Simulation summary

Q: What does PBEsol ΔSCF on r²SCAN+rVV10 geometries give for an F atom (in F4Mo; bonded to Mo; F-Mo 1.80 Å) of reacted MoF6 (split into F4Mo (on Hf and O) and 2 × F (on Hf)) on clean (001)-oriented monoclinic HfO2 surface (coverage 0.95 per nm²) (remark: its lab check passed, but had no case like this; the surface is metastable, as it has a lower form; other products may be lower; less sure, as electrons probably drifted into a level that the hole pulls down)?
A: The F 1s binding energy (referenced to the vacuum level of the adsorbate-free surface, calibrated to one measured line) is 691.71 eV.